DFT results

formula & symmetry & case & functional & remark & result \\
\hline
gas-phase reaction GeMe3(OMe) → GeHMe3 + HCHO & - & - & ωB97M(2)//PBE0-D3(BJ) & not checked against measurements & reaction enthalpy at 298 K 127.5 kJ/mol \\
the reaction SiClF2* → SiF2* + Cl* on Ni-terminated δ-Ni2Si(100) (axes b < a < c) & - & - & harmonic transition-state theory on rev-vdW-DF2 & this method missed its lab check on barriers & log10 of the forward rate constant in s⁻¹ (200 °C) 8.3; log10 of the forward rate constant in s⁻¹ (300 °C) 9.1; log10 of the forward rate constant in s⁻¹ (400 °C) 9.6; log10 of the backward rate constant in s⁻¹ (300 °C, per site at unit coverages) 9.6 \\
silanol-terminated SiO2 (α-cristobalite, (101) face) with 4.9 single ≡Si–OH sites per nm² & - & surface O atom (bonded to Si, and to Hf of the adsorbate; 0.4 Å below the adsorbate-free surface's top heavy atom) beside the adsorbed product of the step O-Hf(C5H5)(NMe2)2* + H2 → O-HfH(C5H5)(NMe2)* + HNMe2 (earlier: HfCp(NMe2)3 binds at O-H and loses NMe2 as HNMe2), surface coverage 0.61 nm⁻² & r2SCAN+rVV10 & the product may have lower forms & bond length O-Si 1.60 Å; bond length O-Hf (to the adsorbate) 1.94 Å \\
an O vacancy holding one H in amorphous Ga-Zn oxide (Ga:Zn = 1:1) & - & charge -1, with H bonded to Ga at 1.57 Å, Ga at 2.02 Å, and 2.21 Å from the nearest O & r2SCAN & a learned potential made the glass; this method's wavenumbers just missed their lab check & highest harmonic wavenumber of H 1937 cm-1; Bader charge of H -0.45 e \\
bare W(110) & - & reaction Ru(tmm)(CO)3 → C7H5O3Ru* + H* (by C-H scission; Ru(tmm)(CO)3 = tricarbonyl(trimethylenemethane)ruthenium) at a full inhibitor layer of aniline (bound by aniline → C6H6N* + ½ H2; 2.0 per nm²), 1.48 nm² cell & r2SCAN+rVV10 & - & reacting C-H distance at the transition state 1.37 Å; reacting H-W distance at the transition state 1.81 Å; reacting C-W distance at the transition state 2.21 Å \\
reaction Mo(PhMe)2* → Mo(cyclo[C(CH2)CHCHCHCHCH])(PhMe)* + H* on Mo(110) & - & - & rev-vdW-DF2 & - & C-H distance in the transition state (breaking bond) 1.46 Å; magnitude of the transition state's imaginary frequency (rigid slab) 943 cm-1; net Bader charge on the adsorbate in the transition state -0.77 e; zero-point correction to the forward barrier -0.13 eV \\
the gas-phase silylation WOCl4 + SiH4 → WO(SiH3)Cl3 + HCl & - & - & CCSD(T)//ωB97X-D3(BJ) & not checked against measurements & reaction enthalpy at 298 K 64.4 kJ/mol \\
Pt(111) with adsorbed N2 & - & - & detailed balance with unit sticking on r2SCAN+rVV10//rev-vdW-DF2 & the same calculation in rev-vdW-DF2 missed its lab check on binding energies & log10 of the desorption rate constant in s⁻¹ (200 °C) 10.9; log10 of the desorption rate constant in s⁻¹ (300 °C) 11.6; log10 of the desorption rate constant in s⁻¹ (400 °C) 12.1 \\
NF3 on Si(100)-(2×1) with each dimer atom capped by a single H & - & undissociated, 0.85 molecules/nm² & ωB97M-V//r2SCAN+rVV10 & not checked against measurements; at best metastable, as a reacted form is lower in r2SCAN+rVV10 & adsorption energy (negative if bound) -0.17 eV \\
[Ru(NH3)3(H2O)3]³⁺ + NH3 ⇌ [Ru(NH3)4(H2O)2]³⁺ + H2O in water & - & - & r2SCAN-D4/SMD//B3LYP-D4 with no outer waters & the same calculation in ωB97M-V/SMD missed its lab check; the method's mean absolute error on like measurements is 8.8 log units & log10 of the binding constant at 25 °C 10.4 \\
attack of aqueous OH⁻ on the SiGe cluster model GeH(GeH3)(SiH3)-GeH3 with cleavage of the Ge–Ge bond & - & direct reaction in 1 M etchant without forming an adduct, 3 extra explicit solvent waters & r2SCAN-D4/SMD//B3LYP-D4 & this method missed its lab check; ωB97M-V's barriers for Ge and SiGe are far above those from measured etch rates & Gibbs energy barrier at 25 °C (largest rise from the reactants or any minimum reached first) 99.9 kJ/mol; log10 of the Eyring rate per bond in s⁻¹ (25 °C, 1 mol/L of etchant) -4.7 \\
SrCo2Al9 & P6/mmm & r2SCAN structure & r2SCAN + Boltzmann transport with a constant mean free path & not checked against measurements & transverse orbital magnetoresistance Δρ/ρ (averaged over three axes, with field times mean free path at 100 T nm) 0.83 %; transverse orbital magnetoresistance Δρ/ρ (averaged over three axes, with field times mean free path at 1000 T nm) 23 %; longitudinal orbital magnetoresistance Δρ/ρ (averaged over three axes, with field times mean free path at 100 T nm) 0.29 %; longitudinal orbital magnetoresistance Δρ/ρ (averaged over three axes, with field times mean free path at 1000 T nm) 7.7 % \\